Simulation summary

Si(110) with a monolayer of H (one on each outermost Si atom), etch step H2O2(g) → H2O (near the surface, with no covalent bond to it) + O (on the site's own Si and its neighbour Si), with the surface's Si-Si parted (the first reaction of H2O2 near the Si-Si back bond of (*Si)(*SiH)2Si(OH)), simulation cell of 1.25 nm² | transition-state theory on HSE06-D3(BJ)//r2SCAN+rVV10 with a ωB97M-V cluster correction (remark: r2SCAN+rVV10 missed its lab check on barriers; another bond may react more easily) | log₁₀[r(1 Torr, 25 °C)/s⁻¹] for reaction from the gas phase (r per free site) -15.1 | log₁₀[r(1 Torr, 250 °C)/s⁻¹] for reaction from the gas phase (r per free site) -7.8 | log₁₀[r(1 Torr, 600 °C)/s⁻¹] for reaction from the gas phase (r per free site) -3.8 | decadic logarithm of the barrier-crossing rate constant in s⁻¹ from the adsorbed state at 25 °C -9.3 | decadic logarithm of the barrier-crossing rate constant in s⁻¹ from the adsorbed state at 250 °C -0.1 | decadic logarithm of the barrier-crossing rate constant in s⁻¹ from the adsorbed state at 600 °C 4.9
OH-terminated α-cristobalite SiO₂(101) with 4.9 OH nm⁻² as single silanols, reaction O-H* + NbF5 → O-NbF4* + HF (first ligand exchange), in-plane supercell area of 1.63 nm² | transition-state theory on r2SCAN+rVV10 (remark: this method missed its lab check on barriers; the products lie above the transition state) | log10 of the pseudo-first-order rate constant (s⁻¹) for reaction of a free site with the gas at 1 Torr and 400 °C 4.1 | decadic logarithm of the unimolecular rate constant (s⁻¹) for reaction of the adsorbed complex at 100 °C 3.5 | decadic logarithm of the unimolecular rate constant (s⁻¹) for reaction of the adsorbed complex at 200 °C 5.3 | decadic logarithm of the unimolecular rate constant (s⁻¹) for reaction of the adsorbed complex at 300 °C 6.4 | decadic logarithm of the unimolecular rate constant (s⁻¹) for reaction of the adsorbed complex at 400 °C 7.2
Cl-terminated Si₀.₅Ge₀.₅(001)-(2×1), pseudomorphically strained to Si (−2.0%), reaction H(g) + Cl* → HCl(g) (abstraction by a radical) at a surface Si atom, A = 2.36 nm² per surface cell | transition-state theory on HSE06-D3(BJ)//r2SCAN+rVV10 with a CCSD(T) cluster correction (remark: r2SCAN+rVV10 missed its lab check on barriers; one random arrangement of the alloy) | log10 of the gas-surface reaction rate in s⁻¹ per free site at a reactant gas pressure of 1 Torr and 400 °C 2.1 | log10 of the gas-surface reaction rate in s⁻¹ per free site at a reactant gas pressure of 1 Torr and 600 °C 3.1 | log10 of the gas-surface reaction rate in s⁻¹ per free site at a reactant gas pressure of 1 Torr and 800 °C 3.6 | log10 of the gas-surface reaction rate in s⁻¹ per free site at a reactant gas pressure of 1 Torr and 1000 °C 4.0